Within MACE-MPA-0 (machine-learned potential), BeZnO2 (Cm) is found to have a heat of formation of -2.18 eV/atom. Within PBEsol, Si3SnGe2 (Cm) is found to have a heat of formation of 0.08 eV/atom. Within r2SCAN, B2PN (Cm) (remark: doubtful: it includes the strain energy of another functional's geometry) is found to have a heat of formation of -0.45 eV/atom. Within SevenNet-0+D3(BJ) (machine-learned potential), a 2D sheet of Bi3SbSe2Te4 (Cm) (layer number N = 1) is found to have a heat of formation of -0.19 eV/atom. Within MACE-MPA-0 (machine-learned potential), HfTe2 (hafnium ditelluride) (P-3m1) (remark: doubtful: it includes the strain energy of another functional's geometry) is found to have a heat of formation of -0.83 eV/atom. Within PBE+D3(BJ), a 2D sheet of TaAsBr (R3m) (layer number N = 1) is found to have a heat of formation of -0.26 eV/atom. AlIn2Ga3Sb6 (C222) was studied in r2SCAN (remark: doubtful: it includes the strain energy of another functional's geometry), where its heat of formation equals 0.05 eV/atom. Within TPSS, SrSnO3 (Imma) (remark: doubtful: it includes the strain energy of another functional's geometry) is found to have a heat of formation of -2.36 eV/atom. ZnAsS (Pnma) was studied in LDA (remark: doubtful: it includes the strain energy of another functional's geometry), where its heat of formation equals -0.34 eV/atom. Within PBE, SnS2 (tin disulfide) (Fd-3m) (remark: doubtful: it includes the strain energy of another functional's geometry) is found to have a heat of formation of -0.28 eV/atom. As measured, SnS2 (P-3m1) has a formation enthalpy of -154 kJ/mol, or -0.532 eV/atom (298 K). ZrVSe4 (Pc) was studied in r2SCAN (remark: doubtful: it includes the strain energy of another functional's geometry), where its heat of formation equals -1.02 eV/atom. Within rev-vdW-DF2, CrNbSe4 (Pmn2_1) is found to have a heat of formation of -0.64 eV/atom. Within MACE-MPA-0+D3(BJ) (machine-learned potential), a 2D sheet of massicot (lead(II) oxide) (layer number N = 1) is found to have a heat of formation of -1.18 eV/atom. Within PET-OMAD-S (machine-learned potential), a sheet of Si3AsP2 is found to have a heat of formation of -0.10 eV/atom. WRu3 (P63/mmc) was studied in PBEsol, where its heat of formation equals -0.06 eV/atom. AgGaNBr (R3m) was studied in PBEsol, where its heat of formation equals -0.21 eV/atom.